Computed values

1. gas-phase protolysis YCp3 + N2H4 → Y(NH2NH)Cp2 + CpH: ωB97M-V//ωB97X-D3(BJ) (remark: this method missed its lab check on transition metals' reaction enthalpies) ΔH_r(T = 298 K) 46.9 kJ/mol, ΔG of reaction at 100 °C and 1 bar 30.7 kJ/mol, ΔG of reaction at 200 °C and 1 bar 26.6 kJ/mol, ΔG of reaction at 300 °C and 1 bar 22.4 kJ/mol, ΔG of reaction at 400 °C and 1 bar 18.2 kJ/mol
2. gas-phase ligand exchange NbH3Cp2 + AlH3 → NbH4Cp + AlH2Cp: PBE0-D3(BJ)//ωB97X-D3(BJ) (remark: not checked against measurements) ΔH_r(T = 298 K) 222.9 kJ/mol
3. the gas-phase oxidative addition CuI + CH3OH → CuH(CH3O)I: CCSD(T)//ωB97X-D3(BJ) (remark: the same calculation in ωB97M-V missed its lab check on transition metals' reaction enthalpies; a large T1 diagnostic; a species has a lower, rearranged form; a species is a high-lying triplet, not what would really form) ΔH_r(T = 298 K) 246.2 kJ/mol
4. gas-phase reaction TaBr₂Cl₃ + HCl → TaBrCl₄ + HBr: PW6B95-D3(BJ)//ωB97X-D3(BJ) (remark: the same calculation in ωB97M-V missed its lab check on transition metals' reaction enthalpies) ΔH_r(T = 298 K) -0.6 kJ/mol
5. the gas-phase addition MoO2(acac)2 + Si2H6 → Mo(SiH3O)2(acac)2, acac: acetylacetonate: PBE0-D3(BJ)//ωB97X-D3(BJ) (remark: not checked against measurements) ΔH_r(T = 298 K) -220.2 kJ/mol
6. metathesis reaction InH₂Cl + BH₃ → InH₃ + BH₂Cl in the gas phase: PW6B95-D3(BJ)//ωB97X-D3(BJ) (remark: not checked against measurements) ΔH_r(T = 298 K) 25.2 kJ/mol
7. gas-phase reaction MoO₂Cl₂ + CH₃SH → MoO₂(CH₃S)Cl + HCl: PBE0-D3(BJ)//ωB97X-D3(BJ) (remark: the same calculation in ωB97M-V missed its lab check on transition metals' reaction enthalpies) ΔH_r(T = 298 K) 14.8 kJ/mol
8. gas-phase reaction WH₂(O)Cl₂ + H₂ → WH₃(O)Cl + HCl: r2SCAN-D4//ωB97X-D3(BJ) (remark: the same calculation in ωB97M-V missed its lab check on transition metals' reaction enthalpies) ΔH_r(T = 298 K) 103.4 kJ/mol